Compound, Space group, Theory, E_form [eV per atom]
NbCrMnGa, F-43m, DFT (r2SCAN), -0.12